Simulation summary

compound, space group, functional, result
CuNbS3, Pnma, r²SCAN shifted to the HSE06 gap, "n (E ∥ a, λ = 589 nm) 3.04; real part of the refractive index for E ∥ b at 589 nm 3.77; refractive index for 589 nm light polarised parallel to the c-axis 3.67"
InMoO₄, "P-3m1, no. 164", r²SCAN+U, O 2p PDOS per atom integrated over occupied states 4.8; O 2p-band center vs. VBM (occupied states) -2.84 eV